Experiment gives Tl2SeO4 (orthorhombic, Pnma) a refractive index of 1.959 (at 589 nm, middle principal value).
Q: What does r2SCAN, on the structure from r2SCAN+rVV10, of the electrons alone give for Tl2SeO4 (space group P-3m1)?
A: The r2SCAN refractive index is 2.007 and the birefringence calculated with r²SCAN is 0.050.

Q: What does r2SCAN, on the structure from r2SCAN+rVV10, of the electrons alone, at long wavelengths give for sulvanite (Cu3VS4)?
A: The r2SCAN refractive index is 2.645 and the birefringence calculated with r²SCAN is 0.000.

Task: estimate the r2SCAN, on the structure from r2SCAN, of the electrons alone, at long wavelengths result for Ca2Zn2HfN4 (space group #166).
Answer: r2SCAN refractive index 2.692 and birefringence calculated with r²SCAN 0.045

Q: What does r2SCAN, on the structure from r2SCAN, of the electrons alone, at long wavelengths give for LiLuSi2N4 (space group #7)?
A: The r2SCAN refractive index is 2.148 and the birefringence calculated with r²SCAN is 0.009.

Q: What does r2SCAN, on the structure from r2SCAN+rVV10, of the electrons alone, at long wavelengths give for Na2ZnS2 (space group #122)?
A: The r2SCAN refractive index is 2.070 and the birefringence calculated with r²SCAN is 0.016.

Q: What does r2SCAN, on the structure from r2SCANh, of the electrons alone, at long wavelengths give for Na3AgS2 (space group #72)?
A: The r2SCAN refractive index is 1.951 and the birefringence calculated with r²SCAN is 0.024.

Task: estimate the r2SCAN, on the structure from HSEsol, of the electrons alone, at long wavelengths result for CdAlGeN3 (space group #9).
Answer: r2SCAN refractive index 2.294 and birefringence calculated with r²SCAN 0.051

Q: What does r2SCAN, on the structure from r2SCAN+rVV10, of the electrons alone give for K2Ag2SiS4 (space group #70)?
A: The r2SCAN refractive index is 2.136 and the birefringence calculated with r²SCAN is 0.151.

As measured, AlP (zincblende, F-43m) has a refractive index of 3 (300 K).
Task: estimate the r2SCAN, on the structure from r2SCAN, of the electrons alone result for wurtzite AlP (space group #186).
Answer: r2SCAN refractive index 2.716 and birefringence calculated with r²SCAN 0.055

In experiments on GaN (wurtzite, P63mc), the refractive index is 2.5.
Task: estimate the r2SCAN, on the structure from r2SCANh, of the electrons alone, at long wavelengths result for rocksalt GaN (space group #225).
Answer: r2SCAN refractive index 2.685 and birefringence calculated with r²SCAN 0.000

Task: estimate the r2SCAN, on the structure from r2SCAN+rVV10, of the electrons alone result for CsAg2PS4 (space group #5).
Answer: r2SCAN refractive index 2.238 and birefringence calculated with r²SCAN 0.266

Task: estimate the r2SCAN, on the structure from HSEsol, of the electrons alone, at long wavelengths result for Rb2CuP3S9 (space group #1).
Answer: r2SCAN refractive index 1.973 and birefringence calculated with r²SCAN 0.197

Q: What does r2SCAN, on the structure from HSEsol, of the electrons alone, at long wavelengths give for CuPS (space group #9)?
A: The r2SCAN refractive index is 3.288 and the birefringence calculated with r²SCAN is 0.068.

Q: What does r2SCAN, on the structure from r2SCAN, of the electrons alone, at long wavelengths give for Ag2Cd(CN)4 (space group #12)?
A: The r2SCAN refractive index is 1.779 and the birefringence calculated with r²SCAN is 0.218.

Q: What does r2SCAN, on the structure from HSEsol, of the electrons alone, at long wavelengths give for sulvanite-type Cu3NbS4?
A: The r2SCAN refractive index is 2.455 and the birefringence calculated with r²SCAN is 0.000.

Q: What does r2SCAN, on the structure from r2SCANh, of the electrons alone, at long wavelengths give for chalcopyrite CuBSe2 (space group I-42d)?
A: The r2SCAN refractive index is 2.968 and the birefringence calculated with r²SCAN is 0.034.

Task: estimate the r2SCAN, on the structure from r2SCAN+rVV10, of the electrons alone, at long wavelengths result for BeAl2S4 (space group #227).
Answer: r2SCAN refractive index 2.385 and birefringence calculated with r²SCAN 0.000

Task: estimate the r2SCAN, on the structure from r2SCAN+rVV10, of the electrons alone result for Tl2Lu3AsSe4 (space group #166).
Answer: r2SCAN refractive index 2.933 and birefringence calculated with r²SCAN 0.069

Q: What does r2SCAN, on the structure from r2SCAN, of the electrons alone give for RaHfO3 (space group Pm-3m)?
A: The r2SCAN refractive index is 2.098 and the birefringence calculated with r²SCAN is 0.000.

Q: What does r2SCAN, on the structure from r2SCAN, of the electrons alone give for LiAl(CN2)2 (space group #15)?
A: The r2SCAN refractive index is 1.860 and the birefringence calculated with r²SCAN is 0.541.

Q: What does r2SCAN, on the structure from HSEsol, of the electrons alone, at long wavelengths give for LuInN2 (space group R-3m)?
A: The r2SCAN refractive index is 2.789 and the birefringence calculated with r²SCAN is 0.105.

Task: estimate the r2SCAN, on the structure from r2SCAN, of the electrons alone, at long wavelengths result for sulvanite-type Cu3NbSe4.
Answer: r2SCAN refractive index 2.636 and birefringence calculated with r²SCAN 0.000

Task: estimate the r2SCAN, on the structure from HSEsol, of the electrons alone, at long wavelengths result for YScS3 (space group #62).
Answer: r2SCAN refractive index 2.713 and birefringence calculated with r²SCAN 0.084

Q: What does r2SCAN, on the structure from r2SCAN+D4, of the electrons alone give for NSF (space group #1)?
A: The r2SCAN refractive index is 1.653 and the birefringence calculated with r²SCAN is 0.449.